First-principles data

tetragonal LuZr₄ (space group I4/m), same cell size and shape as ScZr₄
functional: HSE06 hybrid DFT
calculated bandgap: 0.00 eV

tetragonal Mg₃Sc₄Ir (space group P4/mmm)
functional: r2SCAN+rVV10
calculated bandgap: 0.00 eV

monoclinic KNaTl₂I₄ (space group P2/m), uniaxially strained by +3% along [100], zero transverse strain
functional: evGW@r2SCAN
calculated bandgap: 4.90 eV

tetragonal V₅RuSi₂ (space group P4̄m2)
functional: BEEF-vdW
calculated bandgap: 0.00 eV

trigonal TiNb₃S₅Se₃ (space group P3m1)
functional: DFT (PBEsol)
calculated bandgap: 0.00 eV

rhombohedral CdMg₂S₂Se (space group R3m), pressure: 8 GPa
functional: evGW0@r2SCAN
calculated bandgap: 3.41 eV

monoclinic CrAu₄ (space group C2/m), under biaxial strain of +4.5% in the (001) plane
functional: DFT (PBEsol)
calculated bandgap: 0.00 eV

rhombohedral ordered AlP₀.₅Sb₀.₅ (space group R3m), pressure: 4 GPa
functional: HSE06 hybrid DFT
calculated bandgap: 0.94 eV

orthorhombic MnCoRhSn (space group Pmmm)
functional: PBEsol+DMFT
calculated bandgap: 0.00 eV

NaInSi (space group P4/nmm)
functional: WC
calculated bandgap: 0.00 eV

tetragonal MgAgP (space group P4/nmm)
functional: r2SCANh
calculated bandgap: 0.44 eV

orthorhombic LaNi₃Cu₂ (space group Cmmm)
functional: LDA (VWN)
calculated bandgap: 0.00 eV
expt.: LaNi3Cu2 (Haucke compound, P6/mmm): band gap = 0 eV (a metal, no gap)

cubic Ag₄Si (space group Im3̄m)
functional: HSE06 hybrid DFT
calculated bandgap: 0.00 eV

TiCu2Zn (space group Fm-3m)
functional: rSCAN
calculated bandgap: 0.00 eV

rhombohedral ordered AlAs₀.₅Sb₀.₅ (space group R3m)
functional: HSE06 hybrid DFT
calculated bandgap: 1.34 eV

hexagonal WS₃ (tungsten trisulphide) (space group P6/mmm)
functional: DFT (PBEsol)
calculated bandgap: 0.00 eV

δ′-niobium mononitride (space group P6₃/mmc), uniaxial [0001] strain of -1.6%
functional: HSE06 hybrid DFT
calculated bandgap: 0.00 eV
expt.: unstrained NbN (phase not stated): band gap = 0 eV (a metal, no gap)

Ca3MgC6 (space group Pm)
functional: DD-PBE0
calculated bandgap: 2.09 eV

cubic BaO (barium monoxide) (space group F4̄3m)
functional: HSE06 hybrid DFT
calculated bandgap: 3.55 eV
expt.: BaO (Fm-3m): band gap = 4.2 eV (single crystal)

orthorhombic GeSi₂ (space group Imma), uniaxial [010] strain of -1%
functional: r2SCAN0
calculated bandgap: 1.67 eV

orthorhombic Cu₃Au₃As₂ (space group Fmmm)
functional: TASK
calculated bandgap: 0.62 eV

trigonal Cd₂HgZnTe₄ (space group P3m1), +6.75% shear, axes [0001] and [112̄0]
functional: HSE06 hybrid DFT
calculated bandgap: 0.93 eV

NaLiZrSe3 (space group C2/m)
functional: BLYP
calculated bandgap: 1.16 eV

monoclinic LaYAg₂Te₄ (space group P2₁)
functional: HISS
calculated bandgap: 1.65 eV